Compound	Symmetry	Theory	Magneto-crystalline anisotropy energy density K_MCA [MJ/m³]	Anisotropy energy E_ani [meV per magnetic atom]
FeNi₁₂As₃	#123	r2SCAN + SOC	-0.45	-0.083
Cu₃Ni₃S₈	#166	r2SCAN + SOC	0.011	0.0052